{"formula": "ZrCu2Zn", "sg": "Fm-3m", "case": "(100) surface", "xc": "r²SCAN", "surface energy [J/m²]": 2.03}
{"formula": "B2 IrAl", "case": "(110) surface plane", "xc": "r²SCAN", "surface energy [J/m²]": 1.98}
{"formula": "CaBiTaO5", "sg": "P1", "case": "(001) surface plane", "xc": "r²SCAN", "surface energy [J/m²]": 0.81}
{"formula": "Ca3Pd2Ga9", "sg": "Immm", "case": "(010) surface plane", "xc": "r²SCAN", "surface energy [J/m²]": 0.99}
{"formula": "CaRhGe3", "sg": "I4mm", "case": "(100) surface", "xc": "r²SCAN", "surface energy [J/m²]": 0.88}
{"formula": "ThRhSi3", "sg": "I4mm", "case": "(110) surface plane", "xc": "r²SCAN", "surface energy [J/m²]": 1.44}
{"formula": "Pb5Bi3", "sg": "I4/mcm", "case": "(111) surface plane", "xc": "r2SCAN+rVV10", "surface energy [J/m²]": 0.48}
{"formula": "YScAl", "sg": "Cmcm", "case": "(031) surface plane", "xc": "r²SCAN", "surface energy [J/m²]": 1.36}
{"formula": "CsCuS4", "sg": "P212121", "case": "(001) surface plane", "xc": "r²SCAN", "surface energy [J/m²]": 0.15}
{"formula": "TbPt2Cu3", "sg": "P6/mmm", "case": "(0001) surface plane", "xc": "r²SCAN", "surface energy [J/m²]": 1.69}
{"formula": "CuAu2SbO4", "sg": "P1", "case": "(001) surface plane", "xc": "r²SCAN", "surface energy [J/m²]": 0.41}
{"formula": "AgZnPO4", "sg": "P63", "case": "(0001) surface plane", "xc": "r²SCAN", "remark": "perhaps lowered by a distortion", "surface energy [J/m²]": 0.54}